{"compound": "a-InGaZnO4 (low density, 5.53 g/cc)", "system": "Zn atom (neighbours O at 1.91, 1.92, 1.96 and 1.97 Å; nearest metal Ga at 2.83 Å), defect-free, quenched sample 1", "method": "LAK ΔSCF on r2SCAN geometries", "remark": "not checked against measurements; a learned potential made the glass", "Zn 2p XPS binding energy shift vs. the mean over Zn atoms in the defect-free film [eV]": -0.32}
{"compound": "amorphous In-Ga-Zn oxide (In:Ga:Zn = 1:1:2)", "system": "Zn atom (neighbours O at 2.05, 2.06, 2.07, 2.10 and 2.31 Å; nearest metal Zn at 2.82 Å), defect-free, quenched sample 5", "method": "HSE06 ΔSCF on r2SCAN geometries", "remark": "not checked against measurements; a learned potential made the glass", "Zn 2p XPS binding energy shift vs. the mean over Zn atoms in the defect-free film [eV]": 0.40}